At the DFT-PBEsol level, monoclinic ordered Al0.25In0.5Ga0.25N (Cm, #8) (remark: doubtful: it includes the strain energy of another functional's geometry) shows an energy of mixing from In3GaN4 and Al3GaN4 in the Cm structure of 35.04 meV/atom.